compound	symmetry	case	method	remark	result
Cs2PdCuCl6	I4/mmm, No. 139	-	r2SCAN+SOC	-	DOS within ~0.4 eV of EF 0.261 states/eV per atom
Ta3MoS7Se	R3m, No. 160	Se(Ta)^0 (site 3 of 3), 36-atom cell	r2SCAN+D3(BJ)	-	average outward breathing displacement of the defect's nearest neighbours 0.164 Å; largest displacement magnitude among host-lattice atoms 0.204 Å
Cs2PoCl2Br4(101) surface	I4/mmm, No. 139	6.3 Å film	r2SCAN+SOC	-	ionization energy 6.58 eV
fergusonite lanthanum orthoniobate	C2/c, No. 15	Na(La), 1 in 4	PET-OMat-S (machine-learned potential)	doubtful	energy of substitution 9.16 eV